Simulation summary

compound; space group; case; theory; mean distance from N to 2 W neighbours (for the defect's N) [Å]; net spin moment [μB]
2H-WSe2; P6_3/mmc; N dopant on a Se site paired with a Ta dopant on a W site, 2H polytype, lattice fixed to experiment, defect charge -1, point group Cs; r²SCAN; 2.004; 1